Calculated properties

| Crystal | Space group | System | Method | Result |
|---|---|---|---|---|
| SnRhIrLaP | P4/nmm, No. 129 | - | r²SCAN+SOC | calculated E_gap 0.0 eV |
| Sc2TiMnSi2 | P-4m2 | - | PET-OMat-S (machine-learned potential) | Hill shear modulus 50.72 GPa; Young's modulus E in the Hill approximation 130.5 GPa; C11 122.5 GPa; C12 95.50 GPa; C13 70.03 GPa; C33 213.3 GPa |
| copper cobalt sulfide (CuCoS₂) | P2₁/m, No. 11 | - | HSE06 | calculated E_gap 1.1 eV |
| TlGaF6 | R-3 | Hg substituting for Tl, 1 in 4 | HSE06 | substitution energy 4.1 eV |
| NbSi₂C₃ (100) surface | Imm2, No. 44 | slab thickness = 9.4 Å | PBEsol | surface energy 2.0 J m⁻² |
| magnesium cadmium telluride (MgCd₅Te₆) | R3, No. 146 | vanadium on the cadmium site (site 1 of 3), 1 out of 10 | r2SCAN | M_tot per cell 3 μB; largest single-site spin moment (m_max) 2.706 μB |
| TbScGe | - | (001) film, about 8 Å thick, with Er for the outermost Tb | PBEsol | total magnetic moment per atom 0.8 μB per atom |
| Ti-Cu-Ni compound TiCu₂Ni₃ | Imm2, No. 44 | - | HSE06 | longitudinal acoustic velocity (polycrystalline average) 5.711 km s⁻¹; polycrystalline transverse sound velocity 2.895 km s⁻¹; Debye temperature from elastic constants 423.1 K |
| hafnium vanadium tantalum carbide (HfV₂Ta₆C₆) | Immm, No. 71 | - | PET-OMat-S (machine-learned potential) | polycrystalline transverse sound velocity 2.972 km s⁻¹; Debye temperature from elastic constants 423.1 K |
| Zr₂Zn₂Ag₃CuSe₈ | C2, No. 5 | - | MN15 | absorption edge at α = 10 μm⁻¹ 4.269 eV; 589 nm reflectivity 20.79 %; RI at 589 nm 2.676; imaginary refractive index (589 nm) 0.000; RI at 193 nm 2.242; imaginary refractive index (193 nm) 1.943 |
| PtNiS4 | P2/m | - | r²SCAN+D3(BJ) | average spacing between neighboring layers 4.935 Å |
| A15 AuTa₃ | Pm3̄n, No. 223 | iron on the tantalum site, 1 out of 24 | PBEsol | near-Fermi-level density of states (DOS, window half-width ≈ 0.4 eV) 1.062 states/eV per atom; electron spin polarization in an energy window around EF -4.05 %; M_tot per cell 1.081 μB; largest single-site spin moment (m_max) 1.399 μB |